Calculated properties

Compound & Symmetry & System & Functional & Remark & Density of states N(E) averaged over approximately EF ± 0.4 eV [states/eV per atom] & Electron spin polarization in an energy window around EF [%] \\
\hline
Fe2Ni2Co & P4/m, no. 83 & superlattice period 1 + 1 & WC & doubtful: the average over energy may be far from the value at the Fermi level itself, and can even change the other way & 0.942 & -32.82 \\